orthorhombic Sn3Ag2Au (Fmm2, No. 42); PBEsol; distance from Au to its farthest first-shell neighbor: 2.914 Å
orthorhombic AuTh (Cmcm, No. 63); r2SCAN; distance from Au to its farthest first-shell neighbor: 3.282 Å
monoclinic Au3Pd2Ir (C2/m, No. 12), -0.8% biaxial strain in the (100) plane; PBEsol; distance from Au to its farthest first-shell neighbor: 2.865 Å; lattice strain perpendicular to the (100) planes: 0.975 %
CoAuNi2Si4 (Pm), -3% biaxial strain in the (001) plane; PBEsol; distance from Au to its farthest first-shell neighbor: 2.809 Å; lattice strain perpendicular to the (001) planes: 3.428 %
orthorhombic Hg2CuAuSi2 (F222, No. 22); PBEsol; distance from Au to its farthest first-shell neighbor: 2.826 Å
monoclinic Sn4Cu2AuCo (P2/m, No. 10), -1% biaxial strain in the (001) plane; PBEsol; distance from Au to its farthest first-shell neighbor: 2.776 Å; lattice strain perpendicular to the (001) planes: 1.117 %
AuAg2CuIn12 (Pmm2), -0.8% biaxial strain in the (100) plane; r2SCAN; distance from Au to its farthest first-shell neighbor: 2.985 Å; lattice strain perpendicular to the (100) planes: 0.854 %
Au2In (Amm2), +1.5% biaxial strain in the (001) plane; PBE; distance from Au to its farthest first-shell neighbor: 3.397 Å; lattice strain perpendicular to the (001) planes: -2.907 %